As measured, Ni (Fm-3m) has a C12 of 154.9 GPa (fcc, 298 K), a C44 of 124.2 GPa (fcc) and an ordered moment of 0.6 μB (fcc, for Ni, 0 K, neutron diffraction). DFT-PBE predicts that gamma-Ni has a C12 of 155.4 GPa, a C44 of 130.4 GPa and a maximum site-projected spin moment of 0.635 Bohr magnetons.
DFT-PBEsol predicts that NbRuN2 [P-6] has a V/N of 11 Å^3/atom.
DFT-PBE gives Ta2AuPd [Pmmm] a theoretical band-gap energy of 0.0 eV.
hybrid DFT (HSE06) gives VFeP2S6 [C2] (-1% equibiaxial strain in (001)) a magnetic moment per atom of 0.1 Bohr magnetons per atom.
LDA (VWN) gives rammelsbergite (NiAs2) [Pnnm] a DOS near EF (about ±0.2 eV) of 0.410 states/eV per atom.
rVV10 predicts that Ge2SSe [Amm2] has a crystal density of 4.638 g cm⁻³, an average nearest-neighbor distance of 2.478 Å, a unit cell dimension a of 4.045 Å, a lattice parameter b of 4.017 Å, a c-axis length of 11.29 Å and an average of the 5 shortest interatomic distances from the Ge site of 2.777 Å.
SCAN predicts that Nb2CSb MAX phase has a DOS near EF (about ±0.2 eV) of 0.520 states/eV per atom.
DFT (LDA) predicts that ZrSi3O8 [Cmmm] has a harmonic average of the effective mass of holes over crystal directions of 1.676 m_0.
PET-OMat-S (machine-learned potential) gives CsCl-type AgZn (remark: without LO-TO splitting) a highest optical phonon frequency at Γ of 144 cm-1.
As measured, Si0.5Ge0.5 (alloy, amorphous) has an optical gap of 1.43 eV (film, hydrogenated a-Si,Ge:H, about 50 at.% Ge, magnetron sputtered, Tauc plot). PBE0@PBE gives SiGe [C2/m] (+0.75% biaxial strain in the (100) plane) a theoretical band-gap energy of 1.6 eV.
rigid-ion Morse (force field) gives CuScSn2O6 [R3] a bulk modulus B0 of 144 GPa.
As measured, Ni3Ge (Pm-3m) has a formation enthalpy of -117 kJ/mol. SCAN gives L12 Ni3Ge a formation energy of -0.3 eV/atom.
DFT-PBEsol gives Cs2AuInI6 [P4/mmm] a V/N of 40 Å^3/atom.
DFT-PBE predicts that TbReFe11 [Imm2] has a formation energy of 0.0 eV/atom.
SevenNet-l3i5+D3(BJ) (machine-learned potential) predicts that LaScO3 [P3m1] (remark: doubtful: the cell is unstable against strain in DFT) has a C11 of 168.8 GPa, a C12 of 148.6 GPa, a C13 of 73.76 GPa, a C33 of 126.4 GPa and a C44 of 56.07 GPa.
DFT (LDA) gives Mg2SnSiN4 [I-4] (ε_[100] = +0.75%, uniaxial) a lowest optical phonon frequency at Γ (imaginary shown as negative) of 230.5 cm-1.
PBE+D3 predicts that LaIn3 [Pm-3m] (remark: doubtful) has an average vF of 6.042 10⁵ m/s.
WC gives B2 AuCd [Pm-3m] a theoretical band-gap energy of 0.0 eV.
HSE06@PBE predicts that LaYAl2O6 [Imm2] (+1.5% equibiaxial strain in (001)) has a theoretical lowest direct bandgap of 6.191 eV.
DFT-PBEsol gives Al2PAs [P3m1] (ε_[0001] = -1.6%, uniaxial) (remark: without LO-TO splitting) a highest optical phonon frequency at Γ of 422 cm-1.
PET-MAD-S 1.6 (machine-learned potential) predicts that SrPbNb2O6 [P4/mmm] (+2% uniaxial strain along [001]) has an elastic strain energy of 4.683 meV/atom and a uniaxial tensile stress (negative in compression) of 5.472 GPa.
DFT (LDA) predicts that Ge2ScGaS5 [P3m1] (at 2 GPa) has a V/N of 18 Å^3/atom.
DFT (LDA) predicts that a 2D sheet of LiAlI4 has an average nearest-neighbor distance of 2.737 Å, a thickness d from the bottommost to the topmost atom of 3.230 Å, a unit cell dimension a of 3.974 Å, a lattice parameter b of 6.917 Å and an average of the 6 shortest interatomic distances from the Al site of 2.750 Å.
Stillinger-Weber (force field) gives a 2D sheet of WMoTe4 (biaxially strained in plane by +0.8%) an elastic strain energy of 1.531 meV/atom and an average in-plane stress σ2D (+ tensile, − compressive) of 0.816 N/m.
In experiments on V (Im-3m), the plasma energy is 5.29 eV (from infrared Drude fit, optical). DFT (LDA) gives V [Im-3m] a DOS near EF (about ±0.2 eV) of 1.678 states/eV per atom, an average vF of 4.217 10⁵ m/s, an orientationally averaged unscreened plasma frequency of 8.767 eV and a ρ × λ (directional average) of 3.236 10⁻¹⁶ Ω m².
DFT-PBE gives KLaSn2O6 [P4/mmm] (+1% biaxial strain in the (001) plane) a theoretical lowest direct bandgap of 1.537 eV.
GFN1-xTB (tight binding) predicts that InGa3N3Sb [P3m1] (-1.6% equibiaxial strain in (0001)) has a V/N of 15 Å^3/atom.
DFT-PBEsol gives InGaZnO4 [R3m] (-2.4% equibiaxial strain in (0001)) a lowest optical phonon frequency at Γ (imaginary shown as negative) of 84.31 cm-1.
DFT-PBE gives TaCu2Al [P4mm] (remark: without LO-TO splitting) a highest optical phonon frequency at Γ of 305 cm-1.
hybrid DFT (HSE06) predicts that Pb2InNbO6 [Pmm2] (at the lattice parameters of Pb2InVO6) has a theoretical lowest direct bandgap of 3.436 eV.
LDA (VWN) gives Nb3MoS7Se [P3m1] (remark: doubtful) a DOS near EF (about ±0.4 eV) of 0.539 states/eV per atom.
AM05 predicts that ZrTiGe2 [Amm2] (+2% equibiaxial strain in (001)) has a DOS near EF (about ±0.2 eV) of 0.484 states/eV per atom.